At the r²SCAN+rVV10 level, iPrOH adsorbed on AlN(0001), with NH2 on three in four of the top Al atoms and NH3 on the rest (coverage 1.00 per nm², intact) (remark: not checked against measurements; the slab has an unscreened polarization field) shows an E<sub>ad</sub> (negative values indicate attraction to the surface) of -0.52 eV.

According to scalar-relativistic ωB97M-V, an isolated system of one neutral strontium atom and one neutral lutetium atom (lowest electronic state found, classical scattering by the repulsive part of the potential, by centre-of-mass energy) (remark: not checked against measurements) has a diffusion cross-section Q⁽¹⁾ at E = 100 eV of 5.14 Å², a diffusion cross-section Q⁽¹⁾ at E = 300 eV of 3.22 Å², a diffusion cross-section Q⁽¹⁾ at E = 1000 eV of 1.80 Å² and a diffusion cross-section Q⁽¹⁾ at E = 3000 eV of 1.00 Å².

According to DFT (r2SCAN), a Si dangling bond (backed by three O) with added H near the interface of SiO2 on Si(001) (3.1 Å into the amorphous SiO2 from interface 1) (remark: one site in one model; this method missed its lab check) has a length of the Si-H bond, charge 0 of 1.460 Å, a harmonic ν(Si-H) at charge state 0 of 2344 cm^-1, an anharmonic Si-H stretch wavenumber, charge state 0 of 2280 cm^-1, a harmonic Si-D stretch wavenumber at charge state 0 of 1687 cm^-1 and a ν<sub>anh</sub>(Si-D), charge 0 of 1653 cm^-1.

According to DFT (PBEsol), zincblende Ga<sub>0.75</sub>Sc<sub>0.25</sub>N with 4.17% Gd cation substitution (stress-free, one quasi-random Ga34Sc12Gd2N48 cell) (remark: not checked against measurements) has a ΔE relative to wurtzite of 58.0 meV per formula unit.